Computed values

NbTaW (Fmm2, #42), dilute Dy dopant by r2SCAN → ΔH_sol(Dy) 2.00 eV, dysprosium solution energy E_sol at saturation 2.00 eV, misfit volume of Dy 9.0 Å^3
rock-salt yttrium bismuthide by PBEsol → magnetic moment 0.00 μ_B/atom
N₂Sr₂Zn (I4/mmm, #139) by an optimally tuned hybrid with spin-orbit coupling → theoretical VBM–CBM gap 1.81 eV
Al10Ge2O19 (Cmc21) by r2SCAN → shear modulus 77 GPa, Young's modulus 200 GPa
calcium hexafluorosilicate (CaSiF₆) (Fm3̄m, #225) by r2SCAN → shear modulus 29 GPa, Young's modulus 77 GPa
GeNbTe₆ (C2/m, #12) by HSE06 → theoretical VBM–CBM gap 0.00 eV
Ag₃S₄Sb (Pmn2₁, #31) by r2SCAN → shear modulus 12 GPa, Young's modulus 33 GPa
CaFPRu (P4/nmm, #129) by r2SCAN → cell volume per atom 15.8 Å³/atom
C₂GaZr₄ (P6₃/mmc, #194), (0001) surface plane by r2SCAN → E_surf 1.67 J/m2
Ga₅RhU (P4/mmm, #123) by r2SCAN → theoretical density 9.05 g/cm³, energy relative to competing phases -35 meV per atom, cohesive energy Ec 4.13 eV/atom, total density of states (TDOS) at EF 0.38 per eV per atom
holmium orthovanadate (HoVO₄) (I4₁/a, #88) by r2SCAN → shear modulus 67 GPa, Young's modulus 178 GPa
Al₅Pd₂Sr (Immm, #71), (103) surface plane by r2SCAN → E_surf 1.12 J/m2